Simulation summary

CrNi27Si26 (Pm-3m) was studied in r2SCAN, where its enthalpy of formation equals -0.3 eV per atom. Bi7Ta3O18 (P1, no. 1) was studied in HSE06, where its enthalpy of formation equals -1.9 eV per atom. Within r2SCAN, CaTiSe2 (R-3m, no. 166) is found to have an enthalpy of formation of -1.7 eV per atom. Within r2SCAN+rVV10, LiTeBr4 (Cccm, no. 66) (spin polarization neglected) is found to have an enthalpy of formation of -0.8 eV per atom. Within r2SCAN+rVV10, CuCdAlTe3 (Cm) is found to have an enthalpy of formation of -0.4 eV per atom. Within r2SCAN+rVV10, Rb2HfSi3O9 (P6_3/m, no. 176) is found to have an enthalpy of formation of -3.1 eV per atom. Within HSE06, Ag2SiS3 (P2_1/c, no. 14) is found to have an enthalpy of formation of -0.5 eV per atom. Within r2SCAN, Mn6GeSi (C2/m) is found to have an enthalpy of formation of -0.2 eV per atom. ordered Hg0.8Cd0.2Se (I-4m2, no. 119) was studied in r2SCAN, where its enthalpy of formation equals -0.4 eV per atom. Sc2Ta2C3 (C2/m) was studied in r2SCAN, where its enthalpy of formation equals -0.7 eV per atom. Al2TeSe4 (I4/m, no. 87) was studied in r2SCAN+rVV10, where its enthalpy of formation equals -0.7 eV per atom. Within r2SCAN+rVV10, EuZnSn3 (I4mm, no. 107) is found to have an enthalpy of formation of -0.3 eV per atom.